DFT results

amorphous In-Ga-Zn-O (In:Ga:Zn = 2:1:2), O atom (neighbours Ga at 1.82 Å (which has 4 O), Zn at 2.01 Å (4 O), In at 2.28 Å (5 O), In at 2.46 Å (6 O); 3.28 Å from the defect) at an O vacancy (charge +2; the missing O was bonded to 3 In; nearest metals In at 2.3 Å, In at 2.4 Å, In at 2.5 Å, Zn at 3.2 Å and In at 3.4 Å) by HSE06 on r2SCAN geometries (remark: such values missed their lab check; a learned potential made the glass; includes a lasting rearrangement of the glass) → ¹⁷O quadrupole coupling C_Q (eQV_zz/h) 3.15 MHz, asymmetry parameter η of the electric field gradient tensor 0.65
amorphous In-Ga-Zn-O (In:Ga:Zn = 1:3:2), O atom (bonded to 3 Ga; 3.48 Å from the defect) at an O vacancy with one H 2.6 Å away (charge -1; as H on metal; the missing O was bonded to 1 Ga and 3 Zn; the metals nearest to the vacant site are Ga at 1.5 Å, Zn at 1.7 Å, Zn at 1.8 Å, Zn at 3.0 Å and Ga at 3.3 Å) by r2SCAN (remark: such values missed their lab check; a learned potential made the glass; metals trap two of the electrons, and in HSE06 such forms are almost never as stable as charge +1) → ¹⁷O quadrupole coupling C_Q (eQV_zz/h) 5.52 MHz, asymmetry parameter η of the electric field gradient tensor 0.18
non-crystalline Ga-Zn oxide of metal composition Ga:Zn = 5:1, O atom (bonded to 3 Ga; 3.07 Å from the defect) at an O vacancy (charge 0; the missing O was bonded to 2 Ga and 1 Zn; nearest metals Ga at 1.6 Å, Ga at 1.7 Å, Zn at 2.6 Å, Ga at 3.0 Å and Ga at 3.3 Å) by r2SCAN (remark: such values missed their lab check; a learned potential made the glass) → ¹⁷O quadrupole coupling C_Q (eQV_zz/h) 4.61 MHz, asymmetry parameter η of the electric field gradient tensor 0.52
amorphous In2O3, O atom (bonded to 4 In at 2.17 to 2.30 Å), defect-free, quenched sample 5 by LAK on r2SCAN geometries (remark: such values missed their lab check; a learned potential made the glass) → ¹⁷O quadrupole coupling C_Q (eQV_zz/h) 1.88 MHz
non-crystalline In-Zn oxide of metal composition In:Zn = 1:1, O atom (bonded to 2 In and 2 Zn at 1.96 to 2.26 Å), melt-quench model no. 6, without defects by r2SCAN with semicore states (remark: such values missed their lab check; a learned potential made the glass) → ¹⁷O quadrupole coupling C_Q (eQV_zz/h) -1.43 MHz
amorphous In-Ga-Zn-O (In:Ga:Zn = 1:3:6), O atom (bonded to 2 Ga and 1 Zn; 3.30 Å from the defect) at an O vacancy holding one H (charge -1; as H on metal; the missing O was bonded to 1 Ga and 3 Zn; nearest metals Zn at 1.5 Å, Ga at 1.7 Å, Zn at 2.0 Å, Zn at 2.3 Å and Ga at 3.4 Å) by LAK on r2SCAN geometries (remark: such values missed their lab check; a learned potential made the glass; metals trap two of the electrons, and in HSE06 such forms are almost never as stable as charge +1) → ¹⁷O quadrupole coupling C_Q (eQV_zz/h) 5.27 MHz
amorphous Ga-Zn oxide (Ga:Zn = 1:1), O atom (bonded to 3 Ga; 2.84 Å from the defect) at an O vacancy holding one H (charge -1; as H on metal; the missing O was bonded to 1 Ga and 3 Zn; nearest metals Ga at 1.8 Å, Zn at 2.6 Å, Zn at 2.6 Å, Zn at 2.7 Å and Ga at 2.8 Å) by HSE06 on r2SCAN geometries (remark: such values missed their lab check; a learned potential made the glass; metals trap two of the electrons; includes a lasting rearrangement of the glass) → ¹⁷O quadrupole coupling C_Q (eQV_zz/h) 6.17 MHz
non-crystalline In-Ga oxide of metal composition In:Ga = 1:5, O atom (bonded to 3 Ga; 3.62 Å from the defect) at an O vacancy holding two H (charge +2; as one H on metal and a hydroxyl; the missing O was bonded to 1 In and 2 Ga; nearest metals Ga at 1.8 Å, Ga at 1.9 Å, In at 2.5 Å, Ga at 3.2 Å and Ga at 3.6 Å) by LAK on r2SCAN geometries (remark: such values missed their lab check; a learned potential made the glass) → ¹⁷O quadrupole coupling C_Q (eQV_zz/h) 5.78 MHz
non-crystalline Ga-Zn oxide of metal composition Ga:Zn = 1:2, O atom (bonded to 2 Ga and 2 Zn; 3.86 Å from the defect) at interstitial H (charge +1; as a hydroxyl; nearest metals Zn at 2.5 Å, Ga at 2.5 Å, Zn at 2.6 Å, Zn at 2.9 Å and Zn at 3.1 Å) by HSE06 on r2SCAN geometries (remark: such values missed their lab check; a learned potential made the glass) → ¹⁷O quadrupole coupling C_Q (eQV_zz/h) -3.46 MHz
non-crystalline In-Zn oxide of metal composition In:Zn = 1:3, O atom (bonded to 1 In and 3 Zn; 2.86 Å from the defect) at interstitial H (charge -1; as a hydroxyl; nearest metals Zn at 2.4 Å, Zn at 2.7 Å, Zn at 2.7 Å, In at 2.8 Å and In at 2.9 Å) by LAK on r2SCAN geometries (remark: such values missed their lab check; a learned potential made the glass; it may ionize in a larger cell; metals trap two of the electrons, and in HSE06 such forms are almost never as stable as charge +1; includes a lasting rearrangement of the glass) → ¹⁷O quadrupole coupling C_Q (eQV_zz/h) 1.78 MHz
amorphous In-Ga-Zn-O (In:Ga:Zn = 3:1:2), O atom (bonded to 2 In, 1 Ga and 1 Zn; 2.68 Å from the defect) at an O vacancy (charge 0; the missing O was bonded to 3 In and 1 Ga; nearest metals In at 1.5 Å, Ga at 1.8 Å, In at 2.3 Å, In at 2.4 Å and Zn at 3.0 Å) by r2SCAN (remark: such values missed their lab check; a learned potential made the glass; it may ionize in a larger cell) → ¹⁷O quadrupole coupling C_Q (eQV_zz/h) -4.29 MHz, asymmetry parameter η of the electric field gradient tensor 0.86
amorphous In-Ga-Zn-O (In:Ga:Zn = 3:1:1), O atom (bonded to 3 In; to 4 In without the defect; 3.51 Å from the defect) at an O vacancy with one H 2.7 Å away (charge -1; as H on metal; the missing O was bonded to 2 In and 1 Ga; the metals nearest to the vacant site are In at 1.5 Å, Ga at 1.7 Å, In at 2.9 Å, Zn at 3.2 Å and In at 3.3 Å) by LAK on r2SCAN geometries (remark: such values missed their lab check; a learned potential made the glass; metals trap two of the electrons, and in HSE06 such forms are almost never as stable as charge +1; includes a lasting rearrangement of the glass) → ¹⁷O quadrupole coupling C_Q (eQV_zz/h) 3.53 MHz
amorphous In-Ga-Zn oxide (In:Ga:Zn = 3:2:1), O atom (bonded to 1 In, 1 Ga and 1 Zn; 2.66 Å from the defect) at an O vacancy with one H 2.4 Å away (charge -1; as H on metal; the missing O was bonded to 1 In, 1 Ga and 2 Zn; the metals nearest to the vacant site are In at 1.7 Å, In at 1.9 Å, Ga at 2.5 Å, In at 2.5 Å and In at 3.4 Å) by HSE06 on r2SCAN geometries (remark: such values missed their lab check; a learned potential made the glass; it may ionize in a larger cell; metals trap two of the electrons, and in HSE06 such forms are almost never as stable as charge +1) → ¹⁷O quadrupole coupling C_Q (eQV_zz/h) -4.63 MHz
non-crystalline In-Zn oxide of metal composition In:Zn = 5:1, O atom (bonded to 2 In and 2 Zn; 3.90 Å from the defect) at interstitial H (charge +1; as a hydroxyl; nearest metals Zn at 2.5 Å, In at 2.6 Å, In at 2.6 Å, In at 3.0 Å and Zn at 3.2 Å) by r2SCAN (remark: such values missed their lab check; a learned potential made the glass) → ¹⁷O quadrupole coupling C_Q (eQV_zz/h) 2.26 MHz, asymmetry parameter η of the electric field gradient tensor 0.63
amorphous In-Ga-Zn-O (In:Ga:Zn = 1:4:1), O atom (bonded to 1 In, 1 Ga and 1 Zn; to 1 In and 2 Ga without the defect; 3.16 Å from the defect) at interstitial H (charge -1; as a hydroxyl; nearest metals In at 2.4 Å, Ga at 2.5 Å, Ga at 2.7 Å, In at 2.8 Å and In at 2.8 Å) by LAK on r2SCAN geometries (remark: such values missed their lab check; a learned potential made the glass; metals trap two of the electrons, and in HSE06 such forms are almost never as stable as charge +1; includes a lasting rearrangement of the glass) → ¹⁷O quadrupole coupling C_Q (eQV_zz/h) 5.38 MHz
amorphous form of Ga2O3, O atom (bonded to 3 Ga; 2.76 Å from the defect) (the higher in coupling of 2 such) at an O vacancy holding one H (charge +1; as H on metal; the missing O was bonded to 3 Ga; nearest metals Ga at 1.9 Å, Ga at 2.2 Å, Ga at 2.6 Å, Ga at 2.7 Å and Ga at 2.9 Å) by LAK on r2SCAN geometries (remark: such values missed their lab check; a learned potential made the glass) → ¹⁷O quadrupole coupling C_Q (eQV_zz/h) 4.90 MHz
amorphous In-Ga-Zn oxide (In:Ga:Zn = 4:1:1), O atom (bonded to 2 In and 2 Ga at 1.84 to 2.48 Å), defect-free, quenched sample 7 by r2SCAN with semicore states (remark: such values missed their lab check; a learned potential made the glass) → ¹⁷O quadrupole coupling C_Q (eQV_zz/h) -3.81 MHz
non-crystalline In-Ga oxide of metal composition In:Ga = 1:2, O atom (bonded to 2 In and 1 Ga; 1.71 Å from the defect) at interstitial H (charge -1; as a hydroxyl; nearest metals Ga at 2.3 Å, Ga at 2.5 Å, In at 2.5 Å, Ga at 2.9 Å and In at 3.0 Å) by r2SCAN (remark: such values missed their lab check; a learned potential made the glass; metals trap two of the electrons, and in HSE06 such forms are almost never as stable as charge +1; includes a lasting rearrangement of the glass) → ¹⁷O quadrupole coupling C_Q (eQV_zz/h) -3.26 MHz, asymmetry parameter η of the electric field gradient tensor 0.63
non-crystalline Ga-Zn oxide of metal composition Ga:Zn = 1:5, O atom (bonded to 4 Zn; 3.96 Å from the defect) at an O vacancy (charge 0; the missing O was bonded to 5 Zn; nearest metals Zn at 1.9 Å, Zn at 2.0 Å, Zn at 2.1 Å, Zn at 2.4 Å and Zn at 2.6 Å) by r2SCAN (remark: such values missed their lab check; a learned potential made the glass) → ¹⁷O quadrupole coupling C_Q (eQV_zz/h) -2.15 MHz, asymmetry parameter η of the electric field gradient tensor 0.89
amorphous Ga-Zn oxide (Ga:Zn = 2:1), O atom (bonded to 2 Ga and 1 Zn at 1.85 to 2.03 Å), defect-free, quenched sample 5 by LAK on r2SCAN geometries (remark: such values missed their lab check; a learned potential made the glass) → ¹⁷O quadrupole coupling C_Q (eQV_zz/h) 4.68 MHz
amorphous In-Ga-Zn-O (In:Ga:Zn = 1:1:2), O atom (bonded to 1 In, 1 Ga and 2 Zn; 3.43 Å from the defect) at interstitial H (charge -1; as a hydroxyl; nearest metals Zn at 2.5 Å, Zn at 2.5 Å, Zn at 2.7 Å, Ga at 2.8 Å and In at 3.1 Å) by LAK on r2SCAN geometries (remark: such values missed their lab check; a learned potential made the glass; it may ionize in a larger cell; metals trap two of the electrons, and in HSE06 such forms are almost never as stable as charge +1; includes a lasting rearrangement of the glass) → ¹⁷O quadrupole coupling C_Q (eQV_zz/h) 2.54 MHz
amorphous In-Ga-Zn-O (In:Ga:Zn = 5:1:6), O atom (bonded to 4 In; 2.94 Å from the defect) at an O vacancy (charge +2; the missing O was bonded to 2 In and 2 Zn; nearest metals Zn at 2.1 Å, In at 2.2 Å, In at 2.6 Å, Zn at 2.8 Å and Zn at 3.1 Å) by LAK on r2SCAN geometries (remark: such values missed their lab check; a learned potential made the glass) → ¹⁷O quadrupole coupling C_Q (eQV_zz/h) 4.30 MHz
amorphous In-Zn oxide (In:Zn = 1:5), O atom (of a hydroxyl; neighbours Zn at 2.03 Å (which has 4 O), Zn at 2.13 Å (5 O), In at 2.19 Å (5 O); H at 1.011 Å; 1.01 Å from the defect) at interstitial H (charge -1; as a hydroxyl; nearest metals Zn at 2.5 Å, Zn at 2.6 Å, Zn at 2.6 Å, Zn at 2.7 Å and In at 2.7 Å) by HSE06 on r2SCAN geometries (remark: such values missed their lab check; a learned potential made the glass; it may ionize in a larger cell; metals trap two of the electrons, and in HSE06 such forms are almost never as stable as charge +1; includes a lasting rearrangement of the glass) → ¹⁷O quadrupole coupling C_Q (eQV_zz/h) -3.85 MHz, asymmetry parameter η of the electric field gradient tensor 0.73
amorphous In-Ga-Zn-O (In:Ga:Zn = 10:1:1), O atom (bonded to 4 In at 2.07 to 2.30 Å), melt-quench model no. 5, without defects by LAK on r2SCAN geometries (remark: such values missed their lab check; a learned potential made the glass) → ¹⁷O quadrupole coupling C_Q (eQV_zz/h) -2.50 MHz